Formula, Symmetry, Functional, Result
NbTi3Ge2C2, P3m1, r2SCAN, imaginary part of the interband dielectric function at 3 eV 15; imaginary part of the interband dielectric function at 5 eV 13
AlAuHf, P-62m, r2SCAN, Drude plasma frequency 1.26 eV; √⟨v_F²⟩ 2.04 ×10⁵ m/s; bulk resistivity × electron mean free path 72.4 ×10⁻¹⁶ Ω m²; lowest Drude plasma frequency 1.14 eV; largest principal value of ωp 1.47 eV; ρλ product along the best axis 60.5 ×10⁻¹⁶ Ω m²